Q: What does LAK give for tetragonal MgTi2W (space group P4/mmm, No. 123)?
A: The volume per atom is 18 Å^3/atom.

Q: What does r2SCAN give for ScAlPAs (space group R3m)?
A: The volume per atom is 24 Å^3/atom.

Task: estimate the PBEsol result for Ca3SbCl3 (space group Pm-3m).
Answer: volume per atom 29 Å^3/atom

Task: estimate the PET-MAD-S 1.6 (machine-learned potential) result for cubic Cs2NaAlBr6 (space group Fm-3m, No. 225).
Answer: volume per atom 32 Å^3/atom